1. MgYSc2Zn4 (R-3m, rhombohedral): rev-vdW-DF2 (remark: doubtful: it includes the strain energy of another functional's geometry) ΔE_f -0.33 eV per atom
2. SrCaAg2 (P4/mmm): r²SCAN+D3(BJ)-ATM ΔE_f -0.25 eV per atom
3. Ti2Sn2SSe7 (Cm, monoclinic): LDA (remark: doubtful: it includes the strain energy of another functional's geometry) ΔE_f -0.74 eV per atom
4. TaW7 (P-4m2, tetragonal): PBEsol ΔE_f 0.06 eV per atom
5. TaW4S8Se2 (Cm), sheet, 1 layer: SevenNet-0 (machine-learned potential) (remark: doubtful: it includes the strain energy of another functional's geometry) ΔE_f -0.86 eV per atom
6. Ba4SnGeO8 (Pm, monoclinic): GAM (remark: doubtful: it includes the strain energy of another functional's geometry) ΔE_f -2.12 eV per atom
7. MgHfIr2 (P4/mmm, tetragonal): optB86b-vdW (remark: doubtful: it includes the strain energy of another functional's geometry) ΔE_f -0.83 eV per atom
8. Ti2Pt3Zn (C2/m, monoclinic): PBEsol ΔE_f -0.85 eV per atom
9. ordered Rb0.5Li0.5Br (Immm, orthorhombic): PBEsol ΔE_f -1.76 eV per atom
10. Mg7Pt2Au2 (Imm2, orthorhombic): LDA (remark: doubtful: it includes the strain energy of another functional's geometry) ΔE_f -0.62 eV per atom
11. CoPt4Cu5 (P-1, triclinic): HSE06 (remark: doubtful: it includes the strain energy of another functional's geometry) ΔE_f -0.24 eV per atom
12. Fe2Co3Pd (P3m1): PBEsol ΔE_f 0.11 eV per atom